Calculations on tetragonal HfMn₂As₂ (I4/mmm) with r²SCAN yield a unit cell dimension a of 3.993 angstrom, a lattice parameter c of 9.252 angstrom, a volumetric mass density of 9.867 g/cm³, a ⟨dNN⟩ of 2.430 angstrom, a shortest Hf nearest-neighbour distance of 3.055 angstrom and a maximum first-shell bond length around hafnium of 3.400 angstrom.

Calculations on triclinic C₁₂H₁₄MnN₄O₁₄ (P1̄) (at 1 GPa) with r²SCAN+rVV10 yield a maximum first-shell bond length around manganese of 2.180 angstrom and a relative volume change of -4.302 %.

With r²SCAN, we obtain for tetragonal MgScBi (P4/nmm) a B0 of 46 GPa.

Calculations on CsSbN2 (Fd-3m) (at 1 GPa) with vdW-DF-C09 yield a calculated electronic band gap of 0.00 eV.

With PET-OMAD-S (machine-learned potential), we obtain for SnCd5SeTe5 (Cm) a B0 of 51 GPa.

Calculations on arsenopyrite-type iridium dinitride (+1% uniaxial strain along [010], other dimensions held) with HSE yield a ⟨dNN⟩ of 1.624 angstrom, a shortest Ir nearest-neighbour distance of 2.042 angstrom and a maximum first-shell bond length around iridium of 2.130 angstrom.

Calculations on PuPt (Pm-3m) with r²SCAN yield a N(E) within ~0.2 eV of EF of 3.799 states/eV per atom, a ⟨vF⟩ of 1.307 10⁵ m/s, a spin polarisation near the Fermi level of 90.93 %, a largest on-site spin moment of 5.356 μ_B and an energy per atom referenced to the Cmcm structure of 270.4 meV atom⁻¹.

Calculations on tetragonal CuCdGe₂As₄ (I4̄) with r²SCAN yield a V/N of 23.2 Å3/atom.

With WC, we obtain for α-wolfram (-1.5% uniaxial strain along [111]) a N(E) within ~0.2 eV of EF of 0.462 states/eV per atom, a ⟨vF⟩ of 8.072 10⁵ m/s, a strain energy of 4.924 meV atom⁻¹ and a uniaxial stress (tension positive) of -6.499 GPa.

With r²SCAN, we obtain for tetragonal SnSi₄ (I4̄m2) a unit cell dimension a of 3.996 angstrom, a lattice parameter c of 28.44 angstrom, a volumetric mass density of 3.380 g/cm³, a ⟨dNN⟩ of 2.420 angstrom, a shortest Sn nearest-neighbour distance of 2.554 angstrom and a maximum first-shell bond length around tin of 2.554 angstrom.

Calculations on monoclinic AgMnTe₂ (Cm) with rMS-RPBEl yield a N(E) within ~0.4 eV of EF of 0.454 states/eV per atom and a largest on-site spin moment of 4.014 μ_B.

With OFR2, we obtain for orthorhombic Sn₃Ge₂ (Imm2) (-1.5% uniaxial strain along [001]) a N(E) within ~0.2 eV of EF of 0.067 states/eV per atom.

Calculations on monoclinic C₂CuN₂Se₂ (C2/m) with r²SCAN+D3(BJ) yield a magnetic moment of 0.11 μ_B/atom.

Calculations on orthorhombic GeBi₂S₂Te₂ (Imm2) with HSEsol yield a calculated electronic band gap of 0.00 eV.

With HSE, we obtain for monoclinic Cu₂CdSnSeTe₃ (Cm) a calculated electronic band gap of 0.62 eV.

With r²SCAN, we obtain for In3Al2Sb3As2 (Cm) (+2% biaxial strain in the (001) plane, other dimensions held) a strain energy of 8.913 meV atom⁻¹ and an avg. in-plane stress (+ = tension) of 2.300 GPa.

With HSE, we obtain for monoclinic MgAgInTe₃ (Cm) a V/N of 34.1 Å3/atom.

Calculations on cubic Ca₆Si₂NF (Fm3̄m) with HLE17 yield a me* of 0.14 m₀.

With GGA-PBEsol, we obtain for La2Ru3CoAl4 (P-4m2) a N(E) within ~0.2 eV of EF of 0.511 states/eV per atom, a G_Hill of 24.69 GPa, a VRH-averaged elastic modulus E of 68.85 GPa, a c11 of 158.7 GPa, a c12 of 106.6 GPa and a c13 of 73.23 GPa.

Calculations on Ni5Co2Pt4 (Cm) (on the lattice of Ni5Co2Cu4) with GGA-PBEsol yield a N(E) within ~0.4 eV of EF of 1.228 states/eV per atom, a spin polarisation near the Fermi level of -38.20 % and a largest on-site spin moment of 1.688 μ_B.

With rVV10, we obtain for rhombohedral AuGaSeTe (R3m) a N(E) within ~0.2 eV of EF of 0.644 states/eV per atom.

Calculations on tetragonal Pd₇AlGe₂ (I4/mmm) with GGA-PBEsol yield a N(E) within ~0.2 eV of EF of 0.294 states/eV per atom.

With vdW-DF-C09, we obtain for trigonal Co₆NiTa₂Ti₂ (P3m1) (remark: doubtful: it includes the strain energy of another functional's geometry) an E_f of -0.22 eV atom⁻¹.

With r²SCAN, we obtain for hexagonal CuAl (P6̄m2) a N(E) within ~0.2 eV of EF of 0.263 states/eV per atom, a ⟨vF⟩ of 11.87 10⁵ m/s and an energy per atom referenced to the Cmcm structure of 156.9 meV atom⁻¹.